First-principles data

We ran DFT (PBEsol) on Fe₂Pt₂PdMn₂Ni (C2/m) and found that its a-axis lattice constant is 7.522 Å, its b-axis lattice constant is 7.307 Å, its cell length c is 5.335 Å, its calculated density is 12.40 g/cm^3, its mean nearest-neighbour (NN) spacing is 2.622 Å and its mean interatomic distance between nickel and its 12 nearest neighbouring atoms is 2.640 Å.
When a freestanding sheet of tantalum disulfide is calculated with r2SCAN meta-GGA, the a-axis lattice constant is 3.385 Å and the thickness between the outermost atoms is 3.024 Å.
When MgZn₆O₇ (R3m) is calculated with r2SCAN meta-GGA, the a-axis lattice constant is 3.222 Å and the cell length c is 55.13 Å.
We ran HSE06 hybrid DFT on a Te dopant on a S site (Te_S) in wurtzite zinc sulfide (P6₃mc) (25% Te-doped) and found that its a-axis lattice constant is 3.963 Å, its cell length c is 6.500 Å, its average distance from the dopant site to its 4 nearest neighbors is 2.581 Å and its volumetric strain based on volume per atom is 10.59 %.
When Mn2ZrCSi (Cmcm) is calculated with DFT (PBEsol), the a-axis lattice constant is 3.485 Å, the b-axis lattice constant is 10.30 Å and the cell length c is 6.814 Å.
When a Co dopant on a Pd site (Co_Pd) in PtPd₃In₄ (R3) (1/12 substitution) is calculated with r2SCAN meta-GGA, the a-axis lattice constant is 7.402 Å, the cell length c is 9.024 Å, the average distance from the dopant site to its 13 nearest neighbors is 2.976 Å and the volumetric strain based on volume per atom is -0.236 %.
We ran r2SCAN meta-GGA on a Cd dopant on an Au site (Cd_Au) (5-fold site) in Ba₂Au₃CuAs₄ (C222) (1/9 substitution) and found that its a-axis lattice constant is 6.587 Å, its b-axis lattice constant is 6.627 Å, its cell length c is 10.43 Å, its average distance from the dopant site to its 5 nearest neighbors is 2.744 Å and its volumetric strain based on volume per atom is 1.029 %.
When a La dopant on a Pu site (La_Pu) in PuIr₂ (Fd3̄m) (1/8 substitution) is calculated with DFT (PBEsol), the a-axis lattice constant is 7.500 Å, the average distance from the dopant site to its 16 nearest neighbors is 3.187 Å and the volumetric strain based on volume per atom is 0.882 %.